[r²SCAN] amorphous InGaZnO4 (cooled at 3 K/ps), O atom (bonded to 3 Ga and 1 Zn; to 3 Ga without the defect; 3.98 Å from the defect) at interstitial H (charge -1; as a hydroxyl; nearest metals Ga at 2.4 Å, In at 2.5 Å, Zn at 2.6 Å, In at 2.6 Å and Ga at 3.5 Å) (remark: such values missed their lab check; a learned potential made the glass; metals trap two of the electrons, and in HSE06 such forms are almost never as stable as charge +1; includes a lasting rearrangement of the glass): quadrupole coupling C_Q of ¹⁷O = 2.88 MHz, field-gradient asymmetry η = 0.60
[HSE06 on r²SCAN geometries] amorphous In-Ga-Zn oxide (In:Ga:Zn = 3:2:1), O atom (bonded to 1 In, 1 Ga and 1 Zn; 2.80 Å from the defect) at interstitial H (charge -1; as a hydroxyl; nearest metals Zn at 2.3 Å, Ga at 2.5 Å, In at 2.7 Å, In at 2.7 Å and In at 2.7 Å) (remark: such values missed their lab check; a learned potential made the glass; it may ionize in a larger cell; metals trap two of the electrons, and in HSE06 such forms are almost never as stable as charge +1; includes a lasting rearrangement of the glass): quadrupole coupling C_Q of ¹⁷O = 4.77 MHz
[r²SCAN with semicore states] a-InGaZnO (In:Ga:Zn = 2:2:1), O atom (bonded to 3 Ga at 1.82 to 2.16 Å), no defects, quench #7 (remark: such values missed their lab check; a learned potential made the glass): quadrupole coupling C_Q of ¹⁷O = 4.78 MHz
[r²SCAN] a-InGaZnO (In:Ga:Zn = 3:1:1), O atom (bonded to 2 In, 1 Ga and 1 Zn; 3.83 Å from the defect) at an O vacancy holding one H (charge +1; as H on metal; the missing O was bonded to 3 In; nearest metals In at 2.1 Å, In at 2.1 Å, In at 2.1 Å, Ga at 3.5 Å and In at 3.8 Å) (remark: such values missed their lab check; a learned potential made the glass): quadrupole coupling C_Q of ¹⁷O = 2.59 MHz, field-gradient asymmetry η = 0.60
[r²SCAN] amorphous gallium zinc oxide with an atomic Ga:Zn ratio of 2:1, O atom (bonded to 2 Ga and 1 Zn; 3.76 Å from the defect) at interstitial H (charge -1; as a hydroxyl; nearest metals Ga at 2.4 Å, Zn at 2.4 Å, Ga at 2.7 Å, Ga at 2.9 Å and Ga at 2.9 Å) (remark: such values missed their lab check; a learned potential made the glass; metals trap two of the electrons, and in HSE06 such forms are almost never as stable as charge +1; includes a lasting rearrangement of the glass): quadrupole coupling C_Q of ¹⁷O = 5.31 MHz, field-gradient asymmetry η = 0.33
[HSE06 on r²SCAN geometries] a-InGaZnO (In:Ga:Zn = 3:1:2), O atom (bonded to 2 In and 2 Zn; 2.91 Å from the defect) at an O vacancy holding one H (charge -1; as H on metal; the missing O was bonded to 3 In; nearest metals In at 1.5 Å, In at 2.2 Å, Ga at 2.5 Å, In at 2.7 Å and In at 3.5 Å) (remark: such values missed their lab check; a learned potential made the glass; it may ionize in a larger cell; metals trap two of the electrons, and in HSE06 such forms are almost never as stable as charge +1; includes a lasting rearrangement of the glass): quadrupole coupling C_Q of ¹⁷O = -2.24 MHz
[HSE06 on r²SCAN geometries] amorphous Ga2O3, O atom (of a hydroxyl; neighbours Ga at 1.84 Å (which has 4 O), Ga at 1.94 Å (3 O); H at 1.044 Å; 1.04 Å from the defect) at interstitial H (charge -1; as a hydroxyl; nearest metals Ga at 2.5 Å, Ga at 2.6 Å, Ga at 2.6 Å, Ga at 2.7 Å and Ga at 3.0 Å) (remark: such values missed their lab check; a learned potential made the glass; metals trap two of the electrons, and in HSE06 such forms are almost never as stable as charge +1): quadrupole coupling C_Q of ¹⁷O = 6.11 MHz, field-gradient asymmetry η = 0.49
[r²SCAN] a-InGaZnO (In:Ga:Zn = 2:1:2), O atom (bonded to 3 In and 1 Zn at 1.96 to 2.33 Å), no defects, quench #1 (remark: such values missed their lab check; a learned potential made the glass): quadrupole coupling C_Q of ¹⁷O = -2.15 MHz, field-gradient asymmetry η = 0.87